First-principles data

Within r²SCAN+rVV10, O adatom on free-standing monolayer 2H-WS2 (remark: not checked against measurements) is found to have a binding energy of the free neutral atom to the sheet (positive if bound) of 3.26 eV.

Within HSE, the selenium adatom defect on an unsupported 2H-WSe2 monolayer with 4% in-plane biaxial tensile strain (remark: not checked against measurements) is found to have a binding energy of the free neutral atom to the sheet (positive if bound) of 1.00 eV.

Within r²SCAN+rVV10, isolated Ti adatom on an unsupported GaS monolayer (remark: not checked against measurements) is found to have a binding energy of the free neutral atom to the sheet (positive if bound) of 2.70 eV.

Within r²SCAN+rVV10, the intralayer interstitial W_i in free-standing Janus 2H WSSe monolayer (remark: the same atoms are lower as another defect; not checked against measurements) is found to have a binding energy of the free neutral atom to the sheet (positive if bound) of 2.40 eV.

Within r²SCAN+rVV10, the Ti adatom on free-standing penta-PdS2 monolayer (remark: not checked against measurements) is found to have a binding energy of the free neutral atom to the sheet (positive if bound) of 6.20 eV.

an adatom of Se on the S face on free-standing monolayer MoSSe (Janus 2H) was studied in rev-vdW-DF2 (remark: not checked against measurements), where its binding energy of the free neutral atom to the sheet (positive if bound) equals 1.65 eV.

an adatom of W on free-standing monolayer 2H-WTe2 was studied in rev-vdW-DF2 (remark: the same atoms are lower as another defect; not checked against measurements), where its binding energy of the free neutral atom to the sheet (positive if bound) equals 1.48 eV.

Within rev-vdW-DF2, an adatom of Al on free-standing monolayer 1T-SnSe2 (remark: depends on the cell's size; not checked against measurements) is found to have a binding energy of the free neutral atom to the sheet (positive if bound) of 4.31 eV.